Simulation summary

| Crystal | Symmetry | Functional | Compression modulus [GPa] |
|---|---|---|---|
| Mg2Hg2OF6 | Fd-3m | DFT-r2SCAN | 110 |